Calculated properties

Ta2O5 (space group P2/m) by r²SCAN => calculated energy band gap 2.89 eV; vs experimental value: Ta2O5 (phase not stated): band gap = 4.0 eV (approximate)
Ga2Sc6O (space group Fm-3m) by r²SCAN (remark: metallic, and in good metals electrons carry most of the heat) => carrier thermal conductivity at 300 K according to the Wiedemann–Franz law 9.2 W/m-K, Pugh ratio (K/G) 2.00, longitudinal sound velocity 5.84 km s⁻¹, S-wave velocity VS 3.20 km s⁻¹, Debye-averaged speed of sound 3.57 km s⁻¹, θ_Debye 401 K, minimum phonon thermal conductivity 0.97 W/m-K